* monoclinic Au2HfNi3 (Cc), spin polarisation off: r2SCAN meta-GGA ΔEf -0.3 eV/atom
* orthorhombic CuLi5N2 (Immm): r2SCAN meta-GGA ΔEf -0.4 eV/atom
* SrCdFe2O5 (Cc): r2SCAN+U ΔEf -1.9 eV/atom
* CaTl3 (Pm-3m): r2SCAN meta-GGA ΔEf -0.3 eV/atom